Calculated properties

compound  system  functional  shortest H-La bond length between adsorbate and surface [Å]  largest change in Ru-C bond length on adsorption [Å]
Ru(EtCp)2 adsorbed on bare hexagonal La2O3(0001)  undissociated, 0.83 molecules/nm²  r²SCAN+rVV10  2.90  0.015